{"compound": "InGaZnO4 (amorphous, low density, 4.75 g/cm³)", "system": "O atom (bonded to 1 In and 2 Zn; 2.90 Å from the defect) at an O vacancy holding one H (charge -1; as H on metal; the missing O was bonded to 1 Ga and 3 Zn; nearest metals Ga at 1.7 Å, Zn at 1.8 Å, Zn at 2.1 Å, Ga at 3.7 Å and In at 3.7 Å)", "method": "DFT (r2SCAN)", "remark": "not checked against measurements; a learned potential made the glass; it may ionize in a larger cell; metals trap two of the electrons, and in HSE06 such forms are almost never as stable as charge +1; without the cell's charged background, about 0.2 eV higher per unit of positive charge; with the core hole its sign may differ", "initial-state O 1s core-level shift (CLS) from the mean O binding energy in the defect-free film [eV]": -0.14, "initial-state ΔBE(O 1s) vs. the same atom without the defect [eV]": 0.30}